Calculated properties

reduced-density amorphous InGaZnO4 (ρ = 5.53 g cm⁻³), O atom (bonded to 1 In, 1 Ga and 1 Zn at 1.84 to 2.06 Å), quenched sample no. 1, free of defects by r2SCAN with semicore states (remark: such values missed their lab check; a learned potential made the glass; the sign means little, as η is near 1) => quadrupole coupling C_Q of ¹⁷O -5.03 MHz